Computed values

- LaScPt<sub>2</sub>Ga (#119): r2SCAN states at Fermi level with spin-orbit coupling 0.75 per eV per atom
- CaAs (P63/mmc): r²SCAN+rVV10 elastic constant (C11) 100 GPa, elastic constant (C12) 41.3 GPa, elastic constant (C13) 22.3 GPa, elastic constant (C33) 113 GPa, elastic constant (C44) 35.5 GPa